Calculated properties

## amorphous SiO$_{2}$ surface with an OH density of 4.1 nm⁻², GeCl4 adsorbed, surface cell area 1.45 nm², p = 10 Pa
transition-state theory on optB88-vdW//r²SCAN+rVV10 results
remark: not checked against measurements; one patch of a glass that a learned potential made; the reference surface relaxed to a lower form; the slab has a lower form
base-10 logarithm of the equilibrium fractional coverage of the intact adsorbate at 250 °C, without reactions: -5.0